Simulation summary

Formula	Space group	System	Method	Result
Cr$_2$RhN	#187	V$_{\mathrm{N}}^{0}$, 36-atom supercell	HSE06 hybrid DFT	electronic density of states near the Fermi level (within about 0.4 eV) 0.662 states/eV per atom
Ti$_2$MnRh$_2$CuGa$_2$	#115	V$_{\mathrm{Ga}}^{0}$, 32-atom supercell	r2SCAN+rVV10	electronic density of states near the Fermi level (within about 0.4 eV) 0.483 states/eV per atom
HfTa$_7$C$_8$	#10	V$_{\mathrm{Ta}}^{0}$ (site 1 of 5), 32-atom supercell	OFR2	electronic density of states near the Fermi level (within about 0.4 eV) 0.289 states/eV per atom
FePdNi$_2$N	#123	Al$_{\mathrm{Fe}}$, 1 of 6 replaced	HSE06 hybrid DFT	electronic density of states near the Fermi level (within about 0.4 eV) 0.230 states/eV per atom; spin polarization around the Fermi energy -46.18 %; total spin magnetic moment of the cell 22.95 μ_B; maximum spin magnetic moment on a single atom 3.253 μ_B
Ta$_2$Nb$_4$CN$_5$	#187	-	r2SCAN meta-GGA	electronic density of states near the Fermi level (within about 0.4 eV) 0.280 states/eV per atom
Ti5Ge3	P63/mcm	Ir substituting for Ge, 1 in 12	GGA-PBEsol	electronic density of states near the Fermi level (within about 0.4 eV) 0.816 states/eV per atom
HfZrTiN$_3$	#187	Sn$_{\mathrm{Hf}}$ (site 1 of 2), 1 of 8 replaced	HSE06 hybrid DFT	electronic density of states near the Fermi level (within about 0.4 eV) 0.226 states/eV per atom
Rh$_5$NiIn$_6$	#10	Ni$_{\mathrm{In}}^{0}$ (next to 6 In, 2 Ni and 6 Rh), 24-atom supercell	HSE06 hybrid DFT	electronic density of states near the Fermi level (within about 0.4 eV) 0.332 states/eV per atom